According to r²SCAN, C40 TaSi2 (space group P6422) has a density of states within about 0.4 eV of the Fermi level of 0.286 states/eV per atom.

At the HSE06 level, a neutral bismuth-on-palladium antisite defect in cubic Bi2Pd (space group #205) (24-atom supercell) shows a density of states within about 0.4 eV of the Fermi level of 0.427 states/eV per atom.